Simulation summary

| crystal | space group | system | functional | remark | result |
|---|---|---|---|---|---|
| NaIrF₆ | R3̄ | -1.5% uniaxial strain along [1-100] | r2SCAN | doubtful: the cells may be in different spin or electronic states, so their differences needn't come from the stated change | frequency of the lowest Γ-point optical mode (negative values denote imaginary frequencies) 82.57 cm^-1 |
| SiO₂ | C2 | - | HSE06 | - | frequency of the lowest Γ-point optical mode (negative values denote imaginary frequencies) 32.34 cm^-1 |
| YNi3Cu2 | P6/mmm | +1.5% biaxial strain in the (0001) plane, other dimensions held | PBEsol | - | frequency of the lowest Γ-point optical mode (negative values denote imaginary frequencies) 60.82 cm^-1 |
| IrRhCdPb | F4̄3m | - | LDA+SOC | - | frequency of the lowest Γ-point optical mode (negative values denote imaginary frequencies) 108.7 cm^-1 |
| Ga₅BP₆ | Pmm2 | - | PBEsol | - | frequency of the lowest Γ-point optical mode (negative values denote imaginary frequencies) 77.62 cm^-1 |
| NaSrZnBi | F4̄3m | on the lattice of NaSrHgBi | r2SCAN | - | frequency of the lowest Γ-point optical mode (negative values denote imaginary frequencies) 54.63 cm^-1 |
| CaBiTe₃ | C2/m | - | PET-OMAD-S (machine-learned potential) | doubtful: it relaxed to a cell whose proportions differ from the given one's by over 8% | frequency of the lowest Γ-point optical mode (negative values denote imaginary frequencies) 31.35 cm^-1 |
| LaZnSi | P4/nmm | - | PET-OMAD-S (machine-learned potential) | - | frequency of the lowest Γ-point optical mode (negative values denote imaginary frequencies) 70.85 cm^-1 |
| AlNbO₄ | P2/c | - | r2SCAN | - | frequency of the lowest Γ-point optical mode (negative values denote imaginary frequencies) 155.8 cm^-1; direction-averaged optical dielectric constant 4.634; orientationally averaged refractive index in the long-wavelength limit 2.153 |
| Au₂Ag₂In | C2/m | - | SevenNet-l3i5 (machine-learned potential) | - | frequency of the lowest Γ-point optical mode (negative values denote imaginary frequencies) 58.27 cm^-1 |
| Cu2InAlO4 | P2/m | - | PET-OMAD-S (machine-learned potential) | - | frequency of the lowest Γ-point optical mode (negative values denote imaginary frequencies) 38.47 cm^-1 |
| NaLi₂Ta₃O₆ | Cm | - | GAM | - | frequency of the lowest Γ-point optical mode (negative values denote imaginary frequencies) 142.9 cm^-1 |
| Hg2Zn3S2Te3 | R3m | -0.5% biaxial strain in the (10-10) plane | PBEsol | - | frequency of the lowest Γ-point optical mode (negative values denote imaginary frequencies) 18.49 cm^-1 |
| NaInSTe | Cc | on the lattice of NaGaSTe | r2SCAN | - | frequency of the lowest Γ-point optical mode (negative values denote imaginary frequencies) 30.74 cm^-1; direction-averaged optical dielectric constant 5.412; orientationally averaged refractive index in the long-wavelength limit 2.326 |
| MgCd₂Zn₂S₅ | Imm2 | - | r2SCAN | - | frequency of the lowest Γ-point optical mode (negative values denote imaginary frequencies) 43.23 cm^-1; direction-averaged optical dielectric constant 5.084; orientationally averaged refractive index in the long-wavelength limit 2.255 |
| Au₂WS₄ | I4̄2m | on the lattice of Ag2WS4 | rVV10 | - | frequency of the lowest Γ-point optical mode (negative values denote imaginary frequencies) 26.97 cm^-1 |
| CuSi2P3 | Imm2 | - | PET-OMAD-S (machine-learned potential) | - | frequency of the lowest Γ-point optical mode (negative values denote imaginary frequencies) 103.1 cm^-1; orientation-averaged phonon thermal conductivity at 300 K 22.93 W/(m K); Tr(κL)/3 at 300 K with zero isotopic mass variance 23.25 W/(m K) |
| PdNiGe | P4/nmm | - | r2SCAN | - | frequency of the lowest Γ-point optical mode (negative values denote imaginary frequencies) 99.83 cm^-1 |
| K₂MgH₃F | Immm | -1% biaxial strain in the (001) plane | r2SCAN | - | frequency of the lowest Γ-point optical mode (negative values denote imaginary frequencies) 115.2 cm^-1; direction-averaged optical dielectric constant 2.630; orientationally averaged refractive index in the long-wavelength limit 1.622 |
| MgCd₃S₂Se₂ | R3m | at 6 GPa | r2SCAN | - | frequency of the lowest Γ-point optical mode (negative values denote imaginary frequencies) 17.12 cm^-1; direction-averaged optical dielectric constant 5.432; orientationally averaged refractive index in the long-wavelength limit 2.331 |
| Cu₂CdSiSe₂Te₂ | Fmm2 | - | PET-MAD-S 1.6+D3(BJ) (machine-learned potential) | - | frequency of the lowest Γ-point optical mode (negative values denote imaginary frequencies) 40.15 cm^-1 |
| Hg₃TeS₂ | C2 | - | PBEsol | - | frequency of the lowest Γ-point optical mode (negative values denote imaginary frequencies) 23.40 cm^-1 |
| SrMgS₂ | P4/mmm | - | PBEsol | - | frequency of the lowest Γ-point optical mode (negative values denote imaginary frequencies) -77.92 cm^-1 |
| Sr₃La₄O₉ | R32 | on the lattice of Ba3La4O9 | r2SCAN | - | frequency of the lowest Γ-point optical mode (negative values denote imaginary frequencies) -52.48 cm^-1; direction-averaged optical dielectric constant 3.758; orientationally averaged refractive index in the long-wavelength limit 1.938; refractive index difference ne − no -0.014 |
| GeSb₂Se₂Te₂ | R3̄m | - | PET-OMat-S (machine-learned potential) | - | frequency of the lowest Γ-point optical mode (negative values denote imaginary frequencies) 30.22 cm^-1 |
| MgZn3Se3Te | P3m1 | -0.5% biaxial strain in the (11-20) plane | r2SCAN | - | frequency of the lowest Γ-point optical mode (negative values denote imaginary frequencies) 39.63 cm^-1 |
| PdPtAuCu₂ | Cm | at 5 GPa | EAM (force field) | - | frequency of the lowest Γ-point optical mode (negative values denote imaginary frequencies) 97.14 cm^-1 |
| CaAl₂S₄ | R3̄m | +3% shear strain between [1-100] and [0001] | rVV10 | - | frequency of the lowest Γ-point optical mode (negative values denote imaginary frequencies) 54.56 cm^-1 |
| Pb3SnSeTe3 | P4/mmm | +1% biaxial strain in the (001) plane | PBEsol | - | frequency of the lowest Γ-point optical mode (negative values denote imaginary frequencies) -41.32 cm^-1 |
| NiInAs | P4/nmm | - | PBEsol | - | frequency of the lowest Γ-point optical mode (negative values denote imaginary frequencies) -28.07 cm^-1 |
| HfZr₂Se₃Te₃ | P3m1 | at 1.5 GPa | rVV10 | - | frequency of the lowest Γ-point optical mode (negative values denote imaginary frequencies) 23.42 cm^-1 |
| C49 ZrSi₂ | - | - | PBEsol | - | frequency of the lowest Γ-point optical mode (negative values denote imaginary frequencies) 158.1 cm^-1 |